First-principles data

| Crystal | Space group | Case | Functional | Bulk modulus K [GPa] |
|---|---|---|---|---|
| AuNiS2 | P2/c, monoclinic | - | PET-OMat-S (machine-learned potential) | 91 |
| TaCu | Cmcm, orthorhombic | - | HSE03 | 171 |
| LiAuH2 | R-3m, rhombohedral | - | DFT (PBEsol) | 50 |
| W3CrB4 | Imm2 | - | MACE-MPA-0 (machine-learned potential) | 341 |
| GeCO4 | I-4 | - | r2SCAN meta-GGA | 66 |
| Zr4FeNiBi2 | Pm, monoclinic | - | MACE-MPA-0 (machine-learned potential) | 87 |
| YbPt3B2 | P6/mmm, hexagonal | - | PET-OMat-S (machine-learned potential) | 210 |
| Fe3CoPt4Ni4 | Pmm2, orthorhombic | - | PET-OMat-S (machine-learned potential) | 110 |
| La4PdCuZn2 | P-6m2 | - | rVV10 | 33 |
| CaTiF5 | C2/c, monoclinic | - | DFT (PBEsol) | 76 |
| Ca5Mg4Al | P4/mmm, tetragonal | - | PET-OMAD-S (machine-learned potential) | 28 |
| CrPt4AuP | P4/mmm, tetragonal | - | r2SCAN meta-GGA | 209 |
| CdZn3S2Te2 | R3m, rhombohedral | - | PET-MAD-S 1.6 (machine-learned potential) | 54 |
| Mn2W3Sn | Cmmm | - | PET-OMat-S (machine-learned potential) | 170 |
| Pb2BiI | R-3m | - | DFT (PBEsol) | 35 |
| Ca3HgO | Pm-3m, cubic | in the Ca3ZnO lattice | HSE06 hybrid DFT | 53 |